## tantalum (Ta) (#229), kink in the [1-11]-oriented step on the (110) surface, no reconstruction, (15 10 -3) vicinal surface with 9.1 Å wide terraces and a kink-kink distance of 10.4 Å, average for 8-fold coordinated Ta atoms (neighbors within 3.41 Å)
DFT-PBEsol results
outward displacement from the bulk position normal to the vicinal surface: -0.21 Å
mean bond strain with respect to the bulk crystal: -3.1 %
centroid of the occupied d-projected DOS with respect to EF: -1.56 eV

## TiSi2 (P6222), (0001) surface, C40 structure, 19.7 Å slab, relaxed in the 1×1 cell, cut between atomic planes 2.19 Å apart, with Ti and Si outermost on both sides, for the Si atom 0.07 Å below the outermost atom
DFT-r2SCAN results
atomic displacement along the outward surface normal from the bulk-truncated position: -0.05 Å
lateral atomic relaxation from the bulk-truncated position: 0.06 Å
q_Bader: -0.64 e
nearest-neighbor Si-Si distance: 2.527 Å

## iron monoaluminide (FeAl) (#221), (111) face, 16.4 Å slab, relaxed (1×1) cell, cleaved between planes 0.82 Å apart, Fe- and Al-terminated faces, topmost Al atom of the Al-terminated face
DFT-r2SCAN results
remark: a lower, probably false magnetic state was set aside
atomic displacement along the outward surface normal from the bulk-truncated position: -0.04 Å
lateral atomic relaxation from the bulk-truncated position: 0.00 Å
q_Bader: 1.18 e
shortest Al-Fe interatomic distance: 2.415 Å

## lithium fluoride (LiF) (#225), (111) face, F atom 2.30 Å below the top atom on the F termination, 16.1 Å thick (1×1) slab with opposite Li and F terminations, cut between layers 1.15 Å apart and relaxed
DFT-r2SCAN results
remark: a lower structure may be missing; may depend on the slab's thickness
atomic displacement along the outward surface normal from the bulk-truncated position: -0.12 Å
lateral atomic relaxation from the bulk-truncated position: 0.00 Å
q_Bader: -0.90 e
shortest F-Li interatomic distance: 1.908 Å
local magnetic moment: 0.00 μB